According to r²SCAN on r²SCAN+rVV10 geometries, a surface Hf atom (bonded to 6 O, and to O of the adsorbate; 3.1 Å below the adsorbate-free surface's top heavy atom) beside the adsorbed product of the step O-H* + AlMe2(OiPr) → O-AlMe(OiPr)* + CH4 on amorphous HfO<sub>2</sub> surface with OH at an areal density of 6.7 nm⁻² (surface concentration Γ = 0.84 nm⁻²) (remark: one small patch, and a learned potential made the glass; the product may have lower forms) has a ground-state Bader charge of Hf of 2.68 e and a q<sub>Bader</sub>(Hf) with the core hole (hole charge included) of 2.81 e.